First-principles data

- triclinic Mo4SSe3Te4 in P1, neutral Se-on-Te antisite (site 1 of 4), 24-atom supercell, referenced to the pure elements: DFT-HSE06 (remark: doubtful: it includes the strain energy of another functional's geometry) energy of formation -0.61 eV
- orthorhombic Ca6RhPt in Amm2, neutral Ca-site vacancy (site 1 of 4), 24-atom supercell, referenced to the pure elements: TM (remark: doubtful: it includes the strain energy of another functional's geometry) energy of formation 2.27 eV